At the HSE06 level, the Ga-H pair (Ga_Sn–H_i) in cassiterite (tin dioxide) (charge +1, spin 1/2, about C1 symmetry, nucleus: Sn with 6 O at 2.06 to 2.08 Å, 4.67 Å from the atom with the most spin) (remark: the isotropic part lacks core polarization) shows an A(¹¹⁹Sn) principal value (smallest in magnitude) of 13.0 MHz, an intermediate-magnitude principal value of the ¹¹⁹Sn hyperfine tensor of 13.0 MHz and a largest-magnitude principal value of the ¹¹⁹Sn hyperfine tensor of 14.1 MHz.